DFT results

1. orthorhombic Fe-Co-Pd-Ni compound Fe₃Co₂Pd₄Ni₃ (#25), neutral Va_Pd (site 2 of 4), 48-atom simulation cell: N12 electronic DOS in a window of about ±0.4 eV centered on the Fermi energy 0.943 states/eV per atom, spin polarisation in the vicinity of the Fermi level -63.72 %, cell spin magnetic moment 59.68 μ_B, largest on-site spin moment 2.949 μ_B
2. tetragonal SrCaS₂ (strontium calcium sulfide) (#141): MACE-MPA-0 (machine-learned potential) compression modulus 54 GPa
3. orthorhombic VW₂Si₆ (vanadium tungsten silicide) (#21), (001) facet, film thickness 6.4 Å: GGA-PBEsol WF 4.40 eV
4. hexagonal Mg-Sc-Cu compound MgScCu₂ (#194), (101̄0) facet, film thickness 11.4 Å: r2SCAN+rVV10 WF 3.78 eV
5. tetragonal Sc-Mo-Ga compound Sc₂MoGa₅ (#107), (100) facet, film thickness 12.3 Å: HSE electronic DOS in a window of about ±0.2 eV centered on the Fermi energy 0.345 states/eV per atom
6. Hf₃PtS₈ (hafnium platinum sulfide), neutral Va_Hf (site 1 of 2) in a sheet, 36-atom simulation cell: HISS theoretical widest band gap in the vicinity of the Fermi level 1.046 eV, largest on-site spin moment 0.521 μ_B
7. In5NP4 (I-4), neutral N-on-P antisite, 30-atom cell, from the pure elements: r²SCAN formation energy E_f 1.34 eV
8. tetragonal Nb-Rh compound Nb₂Rh (#140), (101) facet, film thickness 10.0 Å: r2SCAN+SOC WF 4.26 eV
9. La3Pd (Cmcm), neutral Pd-on-La antisite (15-fold site), 24-atom cell, Pd-rich: HSE (remark: doubtful: it includes the strain energy of another functional's geometry) formation energy E_f -0.40 eV
10. ScCu4Sn (F-43m), Co substituting for Cu, 1 in 16: GAM electronic DOS in a window of about ±0.4 eV centered on the Fermi energy 0.454 states/eV per atom
11. rhombohedral La₆BiO₁₂ (lanthanum bismuth oxide) (#148), N_O (next to 1 Bi), sublattice concentration 1/24: SevenNet-l3i5 (machine-learned potential) ΔE_sub 4.77 eV
12. hexagonal Mg₇Sb (magnesium antimonide) (#187), Ag_Mg (site 2 of 3), sublattice concentration 1/42: HSE (remark: doubtful) electronic DOS in a window of about ±0.4 eV centered on the Fermi energy 0.309 states/eV per atom